First-principles data

PBEsol run on ZnRh2Ir (I-4m2) finished: density of states within about 0.4 eV of the Fermi level = 0.790 states/eV per atom